Be2Zn3CdS4Te2 (space group P1, triclinic); r2SCAN; formation energy per atom -0.79 eV/atom
Mg3PtAu2 (space group P4/mmm, tetragonal); PBEsol; formation energy per atom -0.66 eV/atom